Simulation summary

According to DFT-HSE06, ScGaN2 in P3m1 (-4.5% uniaxial strain along [1-100]) has a volume per atom of 12.7 A^3/atom. According to DFT-HSE06, D03 Fe3Ga (under 6 GPa) has a calculated band gap of 0.00 eV. According to SevenNet-0 (machine-learned potential), Sr2ZnCdO2Se2 in Cm has a Voigt–Reuss–Hill shear modulus of 23.06 GPa, a Hill-averaged Young's modulus of 59.96 GPa, a νH of 0.300, a polycrystalline P-wave velocity of 4.070 km/s, a vt (polycrystal) of 2.175 km/s and a ΘD (elastic) of 253.9 K. At the HISS level, MgHg6Te7 in R3m (uniaxially strained by +0.8% along [0001]) shows a calculated minimum direct energy gap of 0.475 eV, a total energy per atom referenced to zero strain of 0.408 meV per atom and a uniaxial stress σ (positive in tension) of 0.478 GPa.